| crystal | case | functional | remark | result |
|---|---|---|---|---|
| corundum (aluminium oxide) | complex formed by a F atom occupying an O lattice site and a Cl atom occupying an O lattice site, spin-1/2 center with charge +1 and roughly C1 symmetry | PBEsol on HSE06 geometries | this charge is never the stable one | total aluminum spin population 0.51 electrons; total chlorine spin population 0.03 electrons; total fluorine spin population 0.14 electrons; total oxygen spin population 0.33 electrons |
| polar orthorhombic ZrO₂ with Ti substituting for 12.5% of the cations | (111)-oriented film at 0% epitaxial strain, biaxial, one Zr₂₈Ti₄O₆₄ special quasirandom structure, uniform switching in which polar layers become spacers and vice versa | DFT (LDA) | not checked against measurements | polarization switching barrier 38.7 meV per formula unit; end-point energy difference of the switching path (final minus initial) at fixed dopant arrangement 0.6 meV per formula unit; ferroelectric polarization P_s along c, half of the total reversal 2P_s 57.4 μC/cm² |
| transition state for the gas-phase addition reaction MoOCl₃ + BCl₃ → Mo(BCl₂O)Cl₄ | doublet PES, step 2 of 2 | ωB97X-D3(BJ) | - | imag. freq. (abs. value) 224 cm-1; net Hirshfeld charge on the first reactant moiety 0.13 e; spin density summed over the first reactant's atoms 0.96 |
| bare β-Ga2O3(010) | Mo atom (in ClMoO2; bonded to 2 O and Cl, and to 2 O of the surface) of reacted MoO2Cl2 (split into ClMoO2 (on Ga and O) and Cl (on Ga)), coverage 0.73 per nm² | PBEsol ΔSCF on r²SCAN+rVV10 geometries | not checked against measurements; the surface is metastable, as it has a lower form; other products may be lower; less sure, as electrons probably drifted into a level that the hole pulls down; less sure for a transition metal in a compound | Mo 3d5/2 core-level shift relative to Mo bonded to 2 O and 2 Cl in gas-phase MoO₂Cl₂ -1.31 eV |
| amorphous SiO₂ with 2.1 OSiMe3 and 2.1 OH groups per nm² | one impact of a neutral 25 eV Ar atom, normal incidence, aimed 0.1 Å from the highest Si atom, on a line passing 1.55 Å from an H 1.8 Å above the top and 1.67 Å from an H 1.9 Å above the top, slab at 0 K | r²SCAN molecular dynamics | one trajectory, not a mean; a learned potential made the glass | max. Ar depth relative to the highest host atom (positive below, negative above) -1.31 Å; minimum projectile–C separation during the impact 2.13 Å; minimum projectile–H separation during the impact 1.94 Å; minimum projectile–O separation during the impact 3.06 Å; minimum projectile–Si separation during the impact 1.56 Å |
| monoclinic zirconium oxide | complex formed by a F interstitial defect and a Ti atom occupying a Zr lattice site, charge-state-specific ground-state geometry | DFT-r2SCAN | not checked against measurements | relaxation volume in charge state -2 with the Fermi level at the valence band maximum 1.4 Å³; trace of the relaxation volume tensor for q = -2, E_F at the CBM 1.1 Å³ |
| Ga and Y co-doped wurtzite AlN (16.7% and 16.7% of cation sites, respectively) | zero stress, one Al₃₂Ga₈Y₈N₄₈ SQS supercell, best unconstrained minimum-energy path found for switching 48 f.u. | DFT (LDA) | not checked against measurements | polarization switching barrier 73.8 meV per formula unit |
| 4H-SiC(0001), with one OH on each top Si atom | ordered monolayer of the aminosilane C8H21NSi (O-H* + R-SiMe2(NMe2) → O-SiMe2R* + HNMe2, R = butyl), 3.05 molecules per nm², 1 per cell | optB88-vdW on rev-vdW-DF2 geometries | this kind of calculation missed its lab check; on the hexagonally stacked one of this polytype's two terraces; such changes were mostly too negative; the uncoated slab has two close forms, which differ in work function; the reference surface relaxed to a lower form | vacuum level shift ΔE_vac on coating, excluding band bending -0.25 eV |
| cubic perovskite strontium titanium oxide | Gd atom occupying a Ti lattice site, using elemental reference phases for the atomic chemical potentials | rev-vdW-DF2 with HSE06 band edges | the guest's 4f shell is frozen; not checked against measurements | defect formation enthalpy with the Fermi energy at midgap 2.85 eV; favoured charge state with the Fermi energy at the middle of the band gap -1 e |
| cyclo[CH(SiI₂)CHCHCHCH]* → Cp(ads) + SiI₂* on the Si/Ti-terminated (0001) surface of Ti₅Si₃ | - | harmonic transition-state theory on RPBE//rev-vdW-DF2 | the program warned about an electronic state | log10 k_b (s⁻¹ per site, unit coverages) at 300 °C -8.4 |
| Re adatom on a free-standing 1H-WSe₂ monolayer containing a single top-layer Se vacancy | relaxed adsorption configuration, approached from below | r²SCAN+rVV10 | this method missed its lab check | signed height from the midplane of the layer, positive above -1.48 Å |
| In-Ga-Zn oxide (amorphous, 1:1:4 metal atomic ratio) | O vacancy holding one H (charge 0; as H on metal; the missing O was bonded to 2 Ga and 2 Zn; nearest metals Ga at 1.8 Å, Zn at 1.8 Å, Zn at 2.5 Å, Ga at 2.6 Å and Zn at 3.3 Å) | DFT-r2SCAN | not checked against measurements; a learned potential made the glass; it may ionize in a larger cell; this form is never the stable one in HSE06 | standard deviation of the full EPR spectrum due to In, Ga and H hyperfine splittings 58.1 mT; rms width of the whole ESR spectrum from In, Ga and H hyperfine coupling with the dominant nucleus omitted 11.4 mT; spin participation number divided by the number of atoms in the cell (N ≈ 160) 0.050 |